First-principles data

When a 2D sheet of tetragonal TiTe (space group P4/nmm) (4 monolayers) is calculated with HSE06+D3(BJ), the DOS within ~0.2 eV of EF is 0.446 states/eV per atom.

We ran r2SCAN on a gold-on-gallium substitution (Au_Ga) (site 1 of 3) in rhombohedral Ga7Te10 (space group R32) (1 out of 14) (remark: doubtful) and found that its total spin magnetic moment of the cell is 0.254 Bohr magnetons and its highest spin magnetic moment among all atomic sites is 0.026 Bohr magnetons.

When the (10-10) layered LiMoO2 surface (space group R-3m) (8.0 Å thick film) is calculated with HSE12s (remark: doubtful: it includes the strain energy of another functional's geometry), the surface formation energy is 1.48 J/m^2.

When hexagonal FeZn2Al6 (space group P-62m) is calculated with r2SCAN, the cell length a is 7.089 Å and the cell length c is 3.016 Å.

We ran r2SCAN on monoclinic Sn3GeSi10 (space group Cm) and found that its DOS within ~0.4 eV of EF is 0.077 states/eV per atom.

We ran GAM on a neutral H interstitial in K2MgC2O6 (space group R-3m) (33-atom cell) and found that its total spin magnetic moment of the cell is 1 Bohr magnetons and its highest spin magnetic moment among all atomic sites is 0.339 Bohr magnetons.

We ran LDA on the (11-20) hexagonal InAu2Sb surface (space group P-6m2) (4.3 Å thick film) and found that its calculated band gap is 0.00 eV.

When tetragonal K3RbLi4Te4 (space group I4mm) is calculated with r2SCAN, the Hill shear modulus is 12.15 GPa, the Hill-averaged Young's modulus is 30.44 GPa, the enthalpy of mixing ΔH_mix from the P4/nmm end members RbLiTe and KLiTe is 2.534 meV/atom, the Hill-averaged Poisson ratio is 0.252, the longitudinal sound velocity vl (polycrystalline) is 3.317 km/s and the isotropic aggregate VS is 1.909 km/s.

We ran r²SCAN+D3(BJ)-ATM on a neutral cadmium-site vacancy (V_Cd) (site 1 of 2) in rhombohedral Cd4Hg2SSe5 (space group R3) (relative to the pure elements, supercell of 24 atoms) and found that its E_f is 3.75 eV.

We ran HSE06 on the (10-10) hexagonal GdNiAl surface (space group P-62m) (11.8 Å thick film) (remark: doubtful: it includes the strain energy of another functional's geometry) and found that its surface formation energy is 1.46 J/m^2.

We ran TM on the (11-20) trigonal GaAl3P3As surface (space group P3m1) (5.8 Å thick film) and found that its calculated direct gap Eg,dir is 1.286 eV.

When a neutral silicon-site vacancy (V_Si) (next to 2 Ge and 2 Si) in monoclinic Ge2SiC (space group Pm) (24 atoms per supercell) is calculated with GFN1-xTB (tight binding), the DOS within ~0.4 eV of EF is 0.152 states/eV per atom.

We ran r2SCAN on a germanium-on-phosphorus substitution (Ge_P) (site 5 of 6) in trigonal InGa4BP6 (space group P3m1) (1 out of 24) and found that its calculated energy gap between occupied and unoccupied states is 0.000 eV.

When Bi2As2Se3O4 (space group Amm2) is calculated with SCAN+rVV10 (remark: doubtful: the gap is so narrow that the bands may be inverted), the hole conductivity effective mass (directional harmonic mean) is 0.363 m₀.

When a (100) slab of BaIn3Bi (t ≈ 7 Å, outermost In atoms replaced with Pb) is calculated with HSE06, the calculated band gap is 0.00 eV.

When Y substituting for Ba in BaHOI (space group Pnma) (1 in 8) is calculated with optB86b-vdW, the total spin magnetic moment of the cell is 0.991 Bohr magnetons.

When the (110) tetragonal Hf3MnIr2 surface (space group P4/mmm) (6.9 Å thick film) is calculated with r²SCAN+rVV10, the DOS within ~0.2 eV of EF is 0.526 states/eV per atom, the spin polarization around the Fermi energy is -19.15 % and the highest spin magnetic moment among all atomic sites is 3.999 Bohr magnetons.

When a (11-20) film of MgSn2As2 (about 8 Å thick (on the ordered crystal's own axes), with Ge for the outermost Sn) is calculated with HSE06, the ionization potential (IP) is 4.90 eV.

When the (11-20) rhombohedral Ti3TaC2N2 surface (space group R-3m) (4.6 Å thick film) is calculated with rev-vdW-DF2, the DOS within ~0.2 eV of EF is 0.479 states/eV per atom.

When the (010) orthorhombic Ag2TeS2Se surface (space group Cmc21) (8.4 Å thick film) is calculated with HISS, the calculated band gap is 2.60 eV.

When a tungsten-on-hafnium substitution (W_Hf) in tetragonal HfTiGa2 (space group P4/mmm) (1 out of 8) is calculated with PBEsol, the substitution energy is 1.17 eV.

We ran HSEsol on the (010) surface of RbAgHgSe2 (space group C2/m) (6.6 Å film) and found that its ionization potential (IP) is 4.84 eV.

We ran r2SCAN on the (10-10) surface of Y3MnAl3Ge2 (space group P-62m) (17.9 Å film) (remark: not the ground state; doubtful) and found that its spin polarization around the Fermi energy is -36.60 %.

We ran r2SCAN on the (100) beta-RbCrCl3 surface (space group C2/m) (12.0 Å thick film) (remark: not the ground state) and found that its surface formation energy is 0.14 J/m^2.